X2-O₅Sc₂Si [C2/c], iron interstitial
functional: the study of a defect (r²SCAN, against HSE06's band edges)
E_f(defect) at E_F = (E_V + E_C)/2 for the most favorable chemical potentials: 2.10 eV
formation energy of the interstitial with the Fermi level at midgap, referenced to the pure element: 2.10 eV

cubic AuTcZr₂ [Fm3̄m]
functional: r2SCAN
bulk modulus B_0: 165 GPa